Simulation summary

Cs2UO4 (cesium monouranate) (#139) / PBE / volume: 21.5 Å³ per atom